First-principles data

compound  space group  case  method  remark  result
ordered Ga₀.₅Al₀.₃₇₅In₀.₁₂₅As₀.₇₅Sb₀.₂₅  Cm, no. 8  -  PBEsol+D3(BJ)  doubtful: it includes the strain energy of another functional's geometry  formation energy -0.21 eV/atom
Ti₄C₃Ge  P6₃/mmc, no. 194  Hf_Ti (6-fold site), 3.12% Hf  DFT (PBEsol)  -  density of states within about 0.4 eV of the Fermi level 0.272 states/eV per atom
ordered BaScCuTe₁.₅Se₁.₅  Cm, no. 8  -  DFT (r2SCAN)  -  volume 27.4 Å³/atom
FeCu₂Al₄  I4/mmm, no. 139  -  EAM (force field)  -  elastic constant C11 129.1 GPa; elastic constant C12 62.66 GPa; elastic constant C13 87.95 GPa; elastic constant C33 96.58 GPa; elastic constant C44 -17.70 GPa